DFT results

According to r2SCAN+SOC, V(Zn)^{×} (site 1 of 2) in tetragonal Ca5AuZn4 (P4/mmm) (40-atom cell) has an average DOS within approximately ±0.4 eV of the Fermi level of 0.631 states/eV per atom.
According to DFT-HSE06, V(Zn)^{×} (next to 3 Si) in hexagonal Ca2Zn2SiGe (P-6m2) (24-atom cell) has an average DOS within approximately ±0.4 eV of the Fermi level of 0.183 states/eV per atom.